formula  space group  system  method  remark  result
Ge2SbTe4  C2/m, no. 12  -  r2SCAN+rVV10  -  a-axis plasma frequency 3.21 eV; Drude plasma frequency for E ∥ b 2.92 eV; ωp (E ∥ c) 2.71 eV; largest principal value of the plasma frequency tensor 3.25 eV
rubidium copper oxide (Rb3CuO2)  P41212, no. 92  -  HSE  -  calculated band gap Eg 2.92 eV
(110)-oriented Ag2MgSiTeS3 surface  Cm, no. 8  -  r²SCAN  -  surface energy 0.39 J m-2
Sc5Ge2Se2  Cmce  -  r²SCAN  -  formation energy -1.28 eV per atom
zirconium tin telluride (ZrSnTe4)  Cmc21, no. 36  -  r2SCAN+rVV10  -  ρ_calc 6.20 g/cm³; formation energy with respect to competing phases 7 meV/atom; cohesive energy per atom 3.85 eV per atom
sodium palladium oxide (Na2PdO2)  Immm, no. 71  -  r²SCAN  -  formation energy -1.24 eV per atom
Li2SbF5  Cm, no. 8  -  r²SCAN  -  effective hole mass mh* along the direction of largest mass 3.92 m₀; energy separation between the highest and second-highest valence bands at the VBM k-point 2.19 eV; closest approach in energy of the top valence band to the next lower band around the VBM 2.06 eV; absolute VBM offset between spin channels 0.00 eV
Cd2Ge2AsP3  C2, no. 5  -  HSE  -  formation energy -0.15 eV per atom
magnesium mercury zinc sulfide (Mg2HgZnS4)  Pmn21, no. 31  -  the Wannier-Mott model (on r2SCAN's masses and permittivity)  by the Wannier-Mott model  calculated exciton binding energy included in the optical gap 0.09 eV
In2C4As2N2H16Se7  C2/c  -  r2SCAN+rVV10  -  formation energy -0.29 eV per atom
calcium gadolinium telluride (Ca3GdTe4)  Pmmm, no. 47  -  r²SCAN  -  phonon mean free path at 50% cumulative lattice thermal conductivity at room temperature (BTE, r2SCAN) 62.6 nm; proportion of heat-carrying phonon scattering due to four-phonon interactions in an r2SCAN BTE calculation at room temperature 12.5 %
La3As2O  Pnma  (001) surface  r2SCAN+rVV10  -  surface energy 0.92 J m-2